{"formula": "MAX-phase Zr2InN", "case": "Sn atom occupying an In lattice site, 1 out of 8", "xc": "DFT (PBEsol)", "density of electronic states g(E) within roughly 0.4 eV on either side of the Fermi level [states/eV per atom]": 0.399}
{"formula": "orthorhombic ZrNbCN", "sg": "Pmm2, #25", "case": "neutral Zr-site vacancy (next to 4 C and 2 N), 32-atom host supercell, chemical potentials taken from the elemental phases", "xc": "MS1", "remark": "doubtful: it includes the strain energy of another functional's geometry", "energy of formation [eV]": 5.01}